r2SCAN+rVV10 run on initially bare Ru(10-10), after adsorbing 13.1 F per nm², 0.92 nm² cell (remark: r2SCAN+rVV10's magnetism here may be an artefact) finished: mean Bader charge before the modification (surface Ru bonded to 1 F of the added atoms) = -0.03 e, mean Bader charge after the modification (surface Ru bonded to 1 F of the added atoms) = 0.28 e, mean length of the intact back bonds to Ru before the modification (surface Ru bonded to 1 F of the added atoms) = 2.642 Å, mean length of the intact back bonds to Ru after the modification (surface Ru bonded to 1 F of the added atoms) = 2.645 Å
r2SCAN+rVV10 run on 4H-SiC(0001), with one H on each top Si atom, after adsorbing 12.2 H per nm², 0.98 nm² cell (remark: a rebuilt layer, which a real surface needn't reach; on the hexagonally stacked one of this polytype's two terraces) finished: mean Bader charge before the modification (lifted surface C bonded to 2 H of the added atoms) = -2.89 e, mean Bader charge after the modification (lifted surface C bonded to 2 H of the added atoms) = -0.77 e
r2SCAN+rVV10 run on β-Si₃N₄(0001) surface bearing 6.0 OH and 6.0 NH per nm², with 5.3 HF per nm² adsorbed, 1.50 nm² surface cell (remark: a rebuilt layer, which a real surface needn't reach; the starting surface has a lower form) finished: mean Bader charge before the modification (surface Si bonded to 1 F of the added atoms) = 3.23 e, mean Bader charge after the modification (surface Si bonded to 1 F of the added atoms) = 3.28 e, mean length of the intact back bonds to N before the modification (surface Si bonded to 1 F of the added atoms) = 1.735 Å, mean length of the intact back bonds to N after the modification (surface Si bonded to 1 F of the added atoms) = 1.716 Å